{"compound": "MgO", "space_group": "Fm-3m", "system": "Nb on Mg's site", "method": "HSE06", "ZPL for capture of a valence-band hole (initial charge state +1) [eV]": 3.62, "lattice reorganization energy λ (h⁺ capture, initial q = +1) [eV]": 1.22, "mean phonon energy Eph for capture of a hole by the +1 charge state [meV]": 80, "S (Huang–Rhys, lower bound) for h⁺ capture at q = +1": 15.3, "classical barrier ΔEb for non-radiative hole capture in the +1 charge state [eV]": 1.19, "luminescence peak if a centre of charge +1 captures a hole radiatively [eV]": 2.40}
{"compound": "4H-SiC", "space_group": "P63mc", "system": "interstitial Fe", "method": "HSE06", "remark": "a lower state may be missing; this method missed its lab check on levels", "ZPL for capture of a valence-band hole (initial charge state 0) [eV]": 2.05, "lattice reorganization energy λ (h⁺ capture, initial q = 0) [eV]": 0.70, "luminescence peak if a centre of charge 0 captures a hole radiatively [eV]": 1.35, "emission bandwidth at 300 K for hole capture by a center of charge 0 [eV]": 0.54}
{"compound": "ordered Ge0.25Si0.75", "space_group": "P-4m2, no. 115", "system": "Ta-for-Si substitution, ordered alloy, Wyckoff position 2g with 2 Si and 2 Ge neighbors at an average distance of 2.38 Å", "method": "HSE06", "remark": "this method missed its lab check on levels", "zero-phonon line (ZPL) for electron capture at q = +1 [eV]": 0.56, "Franck–Condon relaxation energy on electron trapping by the +1 charge state [eV]": 0.43, "mean phonon energy of the q → q − 1 electron-capture transition with q = +1 [meV]": 11, "HR factor S, lower limit (e⁻ capture, charge state +1)": 38.2, "classical ΔEb for nonradiative electron capture at charge +1 [eV]": 0.01}
{"compound": "molybdenite (moly disulfide)", "space_group": "P6_3/mmc, no. 194", "system": "Pb-for-Mo substitution", "method": "DD-RSH-CAM", "ZPL for capture of a valence-band hole (initial charge state -2) [eV]": 0.96, "lattice reorganization energy λ (h⁺ capture, initial q = -2) [eV]": 0.04, "luminescence peak if a centre of charge -2 captures a hole radiatively [eV]": 0.92, "emission bandwidth at 300 K for hole capture by a center of charge -2 [eV]": 0.11}
{"compound": "alpha-aluminum(III) oxide", "system": "Mo interstitial defect", "method": "DD-RSH-CAM", "remark": "a lower state may be missing; the guest may have taken a host atom's site; this method missed its lab check on levels", "ZPL for capture of a valence-band hole (initial charge state +2) [eV]": 6.05, "lattice reorganization energy λ (h⁺ capture, initial q = +2) [eV]": 3.28, "luminescence peak if a centre of charge +2 captures a hole radiatively [eV]": 2.77, "emission bandwidth at 300 K for hole capture by a center of charge +2 [eV]": 1.12}
{"compound": "ordered Hf0.5Zr0.5O2", "space_group": "P2_1, no. 4", "system": "Sb-for-Zr substitution, alloy with an ordered atomic arrangement", "method": "r²SCAN with HSE06 band edges", "remark": "this method missed its lab check on levels", "ZPL for capture of a valence-band hole (initial charge state -1) [eV]": 2.91, "lattice reorganization energy λ (h⁺ capture, initial q = -1) [eV]": 0.98, "mean phonon energy Eph for capture of a hole by the -1 charge state [meV]": 63, "S (Huang–Rhys, lower bound) for h⁺ capture at q = -1": 15.6, "classical barrier ΔEb for non-radiative hole capture in the -1 charge state [eV]": 0.95, "emission bandwidth at 300 K for hole capture by a center of charge -1 [eV]": 0.64}
{"compound": "h-boron nitride", "space_group": "P6_3/mmc, no. 194", "system": "Bi-for-B substitution", "method": "r²SCAN+rVV10 with HSE06 band edges", "ZPL for capture of a valence-band hole (initial charge state -2) [eV]": 4.73, "lattice reorganization energy λ (h⁺ capture, initial q = -2) [eV]": 0.74, "mean phonon energy Eph for capture of a hole by the -2 charge state [meV]": 80, "S (Huang–Rhys, lower bound) for h⁺ capture at q = -2": 9.2, "classical barrier ΔEb for non-radiative hole capture in the -2 charge state [eV]": 5.42, "emission bandwidth at 300 K for hole capture by a center of charge -2 [eV]": 0.60}
{"compound": "cubic yttrium sesquioxide", "space_group": "Ia-3, no. 206", "system": "N interstitial defect", "method": "DD-RSH-CAM", "remark": "a lower state may be missing; a charge may not be stable; this method missed its lab check on levels", "zero-phonon line (ZPL) for electron capture at q = +1 [eV]": 3.92, "Franck–Condon relaxation energy on electron trapping by the +1 charge state [eV]": 1.62, "mean phonon energy of the q → q − 1 electron-capture transition with q = +1 [meV]": 99, "HR factor S, lower limit (e⁻ capture, charge state +1)": 16.4, "classical ΔEb for nonradiative electron capture at charge +1 [eV]": 0.82, "emission peak energy for radiative electron capture in charge state +1 [eV]": 2.30}
{"compound": "rhombohedral YOF", "space_group": "R-3m", "system": "As on Y's site", "method": "r²SCAN with HSE06 band edges", "zero-phonon line (ZPL) for electron capture at q = +2 [eV]": 3.96, "Franck–Condon relaxation energy on electron trapping by the +2 charge state [eV]": 2.32, "mean phonon energy of the q → q − 1 electron-capture transition with q = +2 [meV]": 63, "HR factor S, lower limit (e⁻ capture, charge state +2)": 36.5, "classical ΔEb for nonradiative electron capture at charge +2 [eV]": 0.29, "emission FWHM at 300 K for electron capture in charge state +2 [eV]": 0.98}
{"compound": "monoclinic gallium sesquioxide", "system": "Mg-for-Ga substitution, 4i Wyckoff site, 6 O neighbours, mean distance 2.00 Å", "method": "HSE06", "remark": "a lower state may be missing; not checked against measurements", "zero-phonon line (ZPL) for electron capture at q = 0 [eV]": 3.43, "Franck–Condon relaxation energy on electron trapping by the 0 charge state [eV]": 1.27, "mean phonon energy of the q → q − 1 electron-capture transition with q = 0 [meV]": 54, "HR factor S, lower limit (e⁻ capture, charge state 0)": 23.6, "classical ΔEb for nonradiative electron capture at charge 0 [eV]": 0.92, "emission peak energy for radiative electron capture in charge state 0 [eV]": 2.16}
{"compound": "rutile titanium(IV) oxide", "system": "Nb-for-Ti substitution", "method": "DD-RSH-CAM", "remark": "this method missed its lab check on levels", "ZPL for capture of a valence-band hole (initial charge state 0) [eV]": 3.35, "lattice reorganization energy λ (h⁺ capture, initial q = 0) [eV]": 1.03, "mean phonon energy Eph for capture of a hole by the 0 charge state [meV]": 81, "S (Huang–Rhys, lower bound) for h⁺ capture at q = 0": 12.7, "classical barrier ΔEb for non-radiative hole capture in the 0 charge state [eV]": 1.30, "luminescence peak if a centre of charge 0 captures a hole radiatively [eV]": 2.32}
{"compound": "2H-MoSe2", "space_group": "P63/mmc", "system": "interstitial Ru", "method": "DD-RSH-CAM", "remark": "a lower state may be missing; this method missed its lab check on levels", "zero-phonon line (ZPL) for electron capture at q = +1 [eV]": 0.71, "Franck–Condon relaxation energy on electron trapping by the +1 charge state [eV]": 0.09, "mean phonon energy of the q → q − 1 electron-capture transition with q = +1 [meV]": 26, "HR factor S, lower limit (e⁻ capture, charge state +1)": 3.6, "classical ΔEb for nonradiative electron capture at charge +1 [eV]": 1.00, "emission peak energy for radiative electron capture in charge state +1 [eV]": 0.61}
{"compound": "ZrO2", "space_group": "Pca21", "system": "interstitial Si", "method": "r²SCAN with HSE06 band edges", "remark": "a lower state may be missing", "ZPL for capture of a valence-band hole (initial charge state +2) [eV]": 3.48, "lattice reorganization energy λ (h⁺ capture, initial q = +2) [eV]": 1.39, "mean phonon energy Eph for capture of a hole by the +2 charge state [meV]": 68, "S (Huang–Rhys, lower bound) for h⁺ capture at q = +2": 20.4, "classical barrier ΔEb for non-radiative hole capture in the +2 charge state [eV]": 0.79, "emission bandwidth at 300 K for hole capture by a center of charge +2 [eV]": 0.78}
{"compound": "InAl7N8", "space_group": "Cm", "system": "K on Al's site, an ordered alloy, on the 2a site with 4 N neighbours at a mean 1.91 Å", "method": "HSE06", "remark": "a lower state may be missing", "zero-phonon line (ZPL) for electron capture at q = -1 [eV]": 2.61, "Franck–Condon relaxation energy on electron trapping by the -1 charge state [eV]": 0.79, "mean phonon energy of the q → q − 1 electron-capture transition with q = -1 [meV]": 68, "HR factor S, lower limit (e⁻ capture, charge state -1)": 11.6, "classical ΔEb for nonradiative electron capture at charge -1 [eV]": 1.05, "emission peak energy for radiative electron capture in charge state -1 [eV]": 1.82}
{"compound": "tetragonal lead(II) titanate", "space_group": "P4mm, no. 99", "system": "Si-for-Pb substitution", "method": "r²SCAN with HSE06 band edges", "remark": "a lower state may be missing", "ZPL for capture of a valence-band hole (initial charge state +1) [eV]": 2.25, "lattice reorganization energy λ (h⁺ capture, initial q = +1) [eV]": 1.63, "mean phonon energy Eph for capture of a hole by the +1 charge state [meV]": 57, "S (Huang–Rhys, lower bound) for h⁺ capture at q = +1": 28.7, "classical barrier ΔEb for non-radiative hole capture in the +1 charge state [eV]": 0.06}
{"compound": "carbon (C)", "space_group": "Fd-3m, no. 227", "system": "Pd interstitial defect", "method": "DD-RSH-CAM", "remark": "a lower state may be missing; not converged with the cell's size; this method missed its lab check on levels", "ZPL for capture of a valence-band hole (initial charge state -1) [eV]": 3.36, "lattice reorganization energy λ (h⁺ capture, initial q = -1) [eV]": 0.20, "mean phonon energy Eph for capture of a hole by the -1 charge state [meV]": 97, "S (Huang–Rhys, lower bound) for h⁺ capture at q = -1": 2.0, "classical barrier ΔEb for non-radiative hole capture in the -1 charge state [eV]": 12.58, "luminescence peak if a centre of charge -1 captures a hole radiatively [eV]": 3.16}